Simulation summary

Crystal, Symmetry, Case, Theory, Remark, Result
Ga2AlPAs2, #156, "neutral gallium on the arsenic site (next to 4 Ga), 24-atom supercell, elemental reference states", PBEsol+D3(BJ), doubtful: it includes the strain energy of another functional's geometry, defect formation enthalpy ΔHf 1.75 eV
RuNi2Si6, Immm, -, PET-OMat-S (machine-learned potential), without LO-TO splitting, highest Γ-point phonon frequency 375 cm-1
BiSb3Se2Te4, -, two-dimensional (2D) nanosheet, LDA, -, ionisation energy 5.38 eV
Ti2HfCN2, #156, "neutral boron interstitial defect, calculated in a cell of 24 atoms", PBE, -, "near-Fermi-level density of states (DOS, window half-width ≈ 0.4 eV) 0.349 states/eV per atom"